Calculated properties

Ca2NiPtGa [Imm2], at 4.5 GPa | DFT-r2SCAN | lowest zone-center optical phonon frequency (negative if imaginary): 105.2 cm⁻¹
Cs₄TlI₃Cl₂ [P1] | HISS+SOC (remark: doubtful: it includes the strain energy of another functional's geometry) | enthalpy of mixing ΔH_mix from the I4 end members Cs₄TlCl₅ and Cs₄TlI₅: 12.67 meV/atom
Ru₂CuAl₃ [Cmmm], under an applied pressure of 5 GPa | PET-OMAD-S (machine-learned potential) | lowest zone-center optical phonon frequency (negative if imaginary): 144.3 cm⁻¹
SrMg₅P₄ [P-3m1] | PET-OMAD-S (machine-learned potential) | compression modulus: 58 GPa
CsAgZnSe₂ [I-4m2] | r²SCAN+D3(BJ)-ATM | cell volume per atom: 26.7 Å³/atom
SrV₂O₆ (strontium metavanadate) [C2/m] | DFT-r2SCAN | ε(0): 21.9
CaY2SbN [P4/mmm] | PET-MAD-S 1.6 (machine-learned potential) (remark: without LO-TO splitting) | highest Γ-point phonon frequency: 365 cm⁻¹
HfSSe [P3m1], biaxial ε_∥ = -0.8%, (0001) plane | PBE0-1/3 | calculated energy gap: 2.01 eV